DFT results

When K2Pt(111) grown on titanium dioxide (101) [P4_2/mnm] is calculated with r2SCAN+rVV10, the W_sep is 0.472 J m-2, the shortest film–substrate distance is 2.71 angstrom and the interface dipole is -1.72 eV. We ran r2SCAN+rVV10 on sodium(110) grown on PrPt2(100), lattice match 2 and found that its W_sep is 1.35 J m-2, its shortest film–substrate distance is 2.77 angstrom and its work function of Na minus that of PrPt2 is -1.33 eV. We ran r2SCAN+rVV10 on TiP2S6(100) grown on zinc oxide (11-20) and found that its W_sep is 0.466 J m-2, its shortest film–substrate distance is 1.57 angstrom and its interface dipole is 0.322 eV. We ran r2SCAN+rVV10 on NaMgAs(001) grown on hafnium trisulfide (001) and found that its W_sep is 0.492 J m-2, its shortest film–substrate distance is 2.76 angstrom and its interface dipole is -2.68 eV. When nickel subsulfide (10-11) grown on indium phosphide (110) is calculated with r2SCAN+rVV10 (remark: this method failed a lab check: work of separation), the W_sep is 0.990 J m-2. When Pa-3 ZnSe2(100) on Fm-3m KCl(100) is calculated with r2SCAN+rVV10, the W_sep is 0.258 J m-2, the shortest film–substrate distance is 3.30 angstrom and the interface dipole is 0.593 eV. When Fm-3m Al(111) on Fm-3m CaF2(111) is calculated with r2SCAN+rVV10 (remark: this method failed a lab check: work of separation), the W_sep is 0.350 J m-2. We ran r2SCAN+rVV10 on P42/nmc ZrO2(001) on P21 HfZrO4(001) [ferroelectric hafnia (100)] and found that its W_sep is 3.48 J m-2, its shortest film–substrate distance is 2.13 angstrom and its interface dipole is -0.139 eV. We ran r2SCAN+rVV10 on Ti3AlN(100) grown on TbHg(100) and found that its W_sep is 2.55 J m-2, its shortest film–substrate distance is 2.38 angstrom and its work function of Ti3AlN minus that of TbHg is 0.398 eV. When P-6m2 WN(10-10) on Fddd Sc2Te3(001) is calculated with r2SCAN+rVV10 (remark: this method failed a lab check: work of separation), the W_sep is 0.424 J m-2. We ran r2SCAN+rVV10 on niobium(110) grown on copper zinc silicon sulfide (010) (remark: this method failed a lab check: work of separation) and found that its W_sep is 2.05 J m-2. We ran r2SCAN+rVV10 on calcium titanate (100) grown on lead sulfide (110) and found that its W_sep is 0.519 J m-2, its shortest film–substrate distance is 2.57 angstrom and its interface dipole is -0.0469 eV. We ran r2SCAN+rVV10 on indium monoselenide (0001) [P6_3/mmc] grown on lead fluorobromide (001) and found that its W_sep is 0.181 J m-2, its shortest film–substrate distance is 3.62 angstrom and its interface dipole is -0.000794 eV. When molybdenum phosphide (10-11) grown on tetragonal lead titanate (100) is calculated with r2SCAN+rVV10 (remark: this method failed a lab check: work of separation), the W_sep is 1.80 J m-2. We ran r2SCAN+rVV10 on HfMo2(100) grown on aluminum(100) and found that its W_sep is 4.15 J m-2, its shortest film–substrate distance is 2.57 angstrom and its work function of HfMo2 minus that of Al is -0.527 eV. When SrMg2N2(10-11) grown on hexagonal cadmium selenide (10-10), lattice match 2 is calculated with r2SCAN+rVV10, the W_sep is 0.779 J m-2, the shortest film–substrate distance is 2.24 angstrom and the interface dipole is -2.07 eV.